First-principles data

Within harmonic transition-state theory on rev-vdW-DF2, ring scission of cyclo[CCCCHCHCH]* giving the open chain CCHCHCHCC* on Al-terminated Al$_{3}$Ti(110) (remark: this method missed its lab check on barriers; the saddle has no imaginary mode on a rigid slab) is found to have a log10(k$_{f}$/s⁻¹) at 200 °C of 0.6, a log10(k$_{f}$/s⁻¹) at 300 °C of 2.8, a log10(k$_{f}$/s⁻¹) at 400 °C of 4.3 and a log₁₀ of the backward rate constant k$_{b}$ (s⁻¹) at 300 °C of 7.3.
surface decomposition of SiH$_{2}$* to SiH* + H* on the Si termination of NbSi$_{2}$(10-12) was studied in harmonic transition-state theory on RPBE//rev-vdW-DF2, where its log10(k$_{f}$/s⁻¹) at 200 °C equals 12.7, its log10(k$_{f}$/s⁻¹) at 300 °C equals 12.8, its log10(k$_{f}$/s⁻¹) at 400 °C equals 12.8 and its log10(k$_{rev}$/s⁻¹) at 300 °C, per site at unit coverages equals 10.0.
Within harmonic transition-state theory on r²SCAN+rVV10//rev-vdW-DF2, the bond scission of adsorbed CCHCHC(C)O that gives CCHCHCC* and O* on iridium (211) (remark: the same calculation in rev-vdW-DF2 missed its lab check on barriers; the barrier may be far too high, as the path may not begin at the reactant's lowest pose) is found to have a log10(k$_{f}$/s⁻¹) at 200 °C of -4.4, a log10(k$_{f}$/s⁻¹) at 300 °C of -1.2, a log10(k$_{f}$/s⁻¹) at 400 °C of 1.0 and a log10(k$_{rev}$/s⁻¹) at 300 °C, per site at unit coverages of -3.8.
the reaction P2* → 2 P* on Ru(10-15) was studied in harmonic transition-state theory on r²SCAN+rVV10//rev-vdW-DF2 (remark: the same calculation in rev-vdW-DF2 missed its lab check on barriers; the saddle has no imaginary mode on a rigid slab), where its log10(k$_{f}$/s⁻¹) at 200 °C equals 12.2, its log10(k$_{f}$/s⁻¹) at 300 °C equals 12.3, its log10(k$_{f}$/s⁻¹) at 400 °C equals 12.3 and its log10(k$_{rev}$/s⁻¹) at 300 °C, per site at unit coverages equals -4.4.
the reaction Mo(CH2CHCH2)Cp(CO)* → Mo(CH2CHCH2)(CO)* + (Cp)* on Mo(111) was studied in harmonic transition-state theory on r²SCAN+rVV10//rev-vdW-DF2 (remark: the same calculation in rev-vdW-DF2 missed its lab check on barriers; DFT didn't follow the whole path), where its log10(k$_{f}$/s⁻¹) at 200 °C equals 9.1, its log10(k$_{f}$/s⁻¹) at 300 °C equals 9.9, its log10(k$_{f}$/s⁻¹) at 400 °C equals 10.5 and its log10(k$_{rev}$/s⁻¹) at 300 °C, per site at unit coverages equals 5.7.
Within harmonic transition-state theory on r²SCAN+rVV10//rev-vdW-DF2, the bond scission of adsorbed CCHCHCHCCH$_{2}$CH$_{2}$CHO that gives CCHCHCHCCH$_{2}$CH$_{2}$CO* and H* on rhodium (111) (remark: the same calculation in rev-vdW-DF2 missed its lab check on barriers; the slab's lower magnetic state isn't used) is found to have a log10(k$_{f}$/s⁻¹) at 200 °C of 13.0, a log10(k$_{f}$/s⁻¹) at 300 °C of 13.1, a log10(k$_{f}$/s⁻¹) at 400 °C of 13.1 and a log10(k$_{rev}$/s⁻¹) at 300 °C, per site at unit coverages of 5.5.
the reaction Ti(CH3)Cl3* → Ti(CH3)Cl2* + Cl* on Si-terminated C49-TiSi2(021) (axes a < c < b) was studied in harmonic transition-state theory on r²SCAN+rVV10//rev-vdW-DF2 (remark: the same calculation in rev-vdW-DF2 missed its lab check on barriers; DFT didn't follow the whole path), where its log10(k$_{f}$/s⁻¹) at 200 °C equals 10.8, its log10(k$_{f}$/s⁻¹) at 300 °C equals 11.0, its log10(k$_{f}$/s⁻¹) at 400 °C equals 11.2 and its log10 of the reaction probability per incident gas molecule at 300 °C equals -1.5.
Within harmonic transition-state theory on rev-vdW-DF2, the reaction Cu(acac)2* + H* → Cu(acac)* + Hacac* on Al-terminated θ-CuAl2(001) (Hacac: acetylacetone (enol), acac: acetylacetonate) (remark: this method missed its lab check on barriers; a bond is so stretched that an adsorbate may be little more than its pieces; the barrier may be far too high, as the path may not begin at the reactant's lowest pose) is found to have a log₁₀(k$_{1}$/s⁻¹), forward step, per site with θ = 1 for each adsorbed reactant, T = 200 °C of -8.4, a log₁₀(k$_{1}$/s⁻¹), forward step, per site with θ = 1 for each adsorbed reactant, T = 300 °C of -4.6 and a log₁₀(k$_{1}$/s⁻¹), forward step, per site with θ = 1 for each adsorbed reactant, T = 400 °C of -1.9.
Within harmonic transition-state theory on RPBE//rev-vdW-DF2, the reaction CH3CHCH* → CH2CHCH* + H* on Co/Si-terminated CoSi2(110) is found to have a log10(k$_{f}$/s⁻¹) at 200 °C of 2.1, a log10(k$_{f}$/s⁻¹) at 300 °C of 3.9, a log10(k$_{f}$/s⁻¹) at 400 °C of 5.2 and a log10(k$_{rev}$/s⁻¹) at 300 °C, per site at unit coverages of 6.1.
the reaction Al(CH3)2* → Al(CH3)* + CH3* on Al/Ni-terminated NiAl(110) was studied in harmonic transition-state theory on RPBE//rev-vdW-DF2, where its log10(k$_{f}$/s⁻¹) at 200 °C equals 5.7, its log10(k$_{f}$/s⁻¹) at 300 °C equals 6.7, its log10(k$_{f}$/s⁻¹) at 400 °C equals 7.4 and its log10(k$_{rev}$/s⁻¹) at 300 °C, per site at unit coverages equals 11.0.
Within harmonic transition-state theory on RPBE//rev-vdW-DF2, the bond scission of adsorbed CH$_{3}$C(O)NCH that gives CH$_{3}$C(O)NC* and H* on cobalt (0001) is found to have a log10(k$_{f}$/s⁻¹) at 200 °C of 11.6, a log10(k$_{f}$/s⁻¹) at 300 °C of 12.0, a log10(k$_{f}$/s⁻¹) at 400 °C of 12.2 and a log10(k$_{rev}$/s⁻¹) at 300 °C, per site at unit coverages of 6.7.
Within harmonic transition-state theory on RPBE//rev-vdW-DF2, surface decomposition of SiCl$_{2}$F$_{2}$* to SiCl$_{2}$F* + F* on the Si termination of Mo$_{3}$Si(110) (remark: DFT didn't follow the whole path; the reactant is unbound in this method, so this means little) is found to have a log10(k$_{f}$/s⁻¹) at 200 °C of 5.2, a log10(k$_{f}$/s⁻¹) at 300 °C of 6.3 and a log10(k$_{f}$/s⁻¹) at 400 °C of 7.2.
Within harmonic transition-state theory on r²SCAN+rVV10//rev-vdW-DF2, the reaction Ir(Me-amd)* → Ir* + Me-amd* on Si-terminated IrSi(011) (axes b < a < c) (Me-amd: N,N'-dimethylacetamidinate) (remark: the same calculation in rev-vdW-DF2 missed its lab check on barriers) is found to have a log10(k$_{f}$/s⁻¹) at 200 °C of 1.9, a log10(k$_{f}$/s⁻¹) at 300 °C of 3.8, a log10(k$_{f}$/s⁻¹) at 400 °C of 5.1 and a log10(k$_{rev}$/s⁻¹) at 300 °C, per site at unit coverages of 7.4.
Within harmonic transition-state theory on rev-vdW-DF2, Sc(CH$_{3}$)I$_{2}$* + H* → ScI$_{2}$* + CH$_{4}$* on Al$_{3}$Sc(111) (Al/Sc termination) (remark: this method missed its lab check on barriers; the saddle is only one stage's, and another may be higher; DFT didn't follow the whole path) is found to have a log₁₀(k$_{1}$/s⁻¹), forward step, per site with θ = 1 for each adsorbed reactant, T = 200 °C of 4.3, a log₁₀(k$_{1}$/s⁻¹), forward step, per site with θ = 1 for each adsorbed reactant, T = 300 °C of 5.9, a log₁₀(k$_{1}$/s⁻¹), forward step, per site with θ = 1 for each adsorbed reactant, T = 400 °C of 7.0 and a log10(k$_{rev}$/s⁻¹) at 300 °C, per site at unit coverages of 6.4.
Within harmonic transition-state theory on r²SCAN+rVV10//rev-vdW-DF2, the reaction cyclo[C(CHCH3)CHCHCHCH]* → cyclo[C(CHCH2)CHCHCHCH]* + H* on Al/Ir-terminated IrAl(110) (remark: the same calculation in rev-vdW-DF2 missed its lab check on barriers) is found to have a log10(k$_{f}$/s⁻¹) at 200 °C of 8.2, a log10(k$_{f}$/s⁻¹) at 300 °C of 8.9, a log10(k$_{f}$/s⁻¹) at 400 °C of 9.4, a log10(k$_{rev}$/s⁻¹) at 300 °C, per site at unit coverages of 3.9 and a log10 of the reaction probability per incident gas molecule at 300 °C of 0.0.
the dissociation of adsorbed SiH$_{2}$I$_{2}$ into adsorbed SiH$_{2}$I and I on O-covered, Si-terminated tetragonal MoSi$_{2}$(112) (12.1 O nm⁻²) (cell cross-section 1.24 nm^2) was studied in harmonic transition-state theory on optB88-vdW//rev-vdW-DF2 (remark: the same calculation in rev-vdW-DF2 missed its lab check on clean surfaces' barriers; the surface itself rearranges; the layer has a lower arrangement that the search missed; the barrier may be too high, as the path starts above the reactants' lowest state; the layer rearranges into a higher form than its reference, and a lower one may exist; may include a further rebuilding of the surface), where its log10(k$_{f}$/s⁻¹) at 200 °C equals -30.0, its log10(k$_{f}$/s⁻¹) at 300 °C equals -22.6, its log10(k$_{f}$/s⁻¹) at 400 °C equals -17.3 and its log10(k$_{rev}$/s⁻¹) at 300 °C, per site at unit coverages equals -25.2.
the reaction cyclo[CCHCHCHCHCH]* → cyclo[CCCHCHCHCH]* + H* on Si-terminated TiSi(210) (axes b < c < a) was studied in harmonic transition-state theory on RPBE//rev-vdW-DF2, where its log10(k$_{f}$/s⁻¹) at 200 °C equals 4.6, its log10(k$_{f}$/s⁻¹) at 300 °C equals 6.1, its log10(k$_{f}$/s⁻¹) at 400 °C equals 7.2 and its log10(k$_{rev}$/s⁻¹) at 300 °C, per site at unit coverages equals 8.9.
the reaction Hf(NH)Br2* → Hf(NH)Br* + Br* on Hf/N-terminated HfN(100) was studied in harmonic transition-state theory on rev-vdW-DF2 (remark: this method missed its lab check on barriers; the program warned about an electronic state), where its log10(k$_{f}$/s⁻¹) at 200 °C equals 8.0, its log10(k$_{f}$/s⁻¹) at 300 °C equals 8.7, its log10(k$_{f}$/s⁻¹) at 400 °C equals 9.3 and its log10(k$_{rev}$/s⁻¹) at 300 °C, per site at unit coverages equals 8.4.
the reaction Ti(CH3CH(CH3)O)2N* → Ti(CH3CH(CH3)O)2* + N* on N/Ti-terminated TiN(100) was studied in harmonic transition-state theory on rev-vdW-DF2 (remark: this method missed its lab check on barriers), where its log10(k$_{f}$/s⁻¹) at 200 °C equals -15.6, its log10(k$_{f}$/s⁻¹) at 300 °C equals -10.6, its log10(k$_{f}$/s⁻¹) at 400 °C equals -7.1 and its log10(k$_{rev}$/s⁻¹) at 300 °C, per site at unit coverages equals 11.2.
Within harmonic transition-state theory on optB88-vdW//rev-vdW-DF2, the reaction C2H5* → C2H4* + H* on Mo/N-terminated β-Mo2N(001) (remark: the same calculation in rev-vdW-DF2 missed its lab check on barriers) is found to have a log10(k$_{f}$/s⁻¹) at 200 °C of 8.9, a log10(k$_{f}$/s⁻¹) at 300 °C of 9.6, a log10(k$_{f}$/s⁻¹) at 400 °C of 10.1 and a log10(k$_{rev}$/s⁻¹) at 300 °C, per site at unit coverages of 5.7.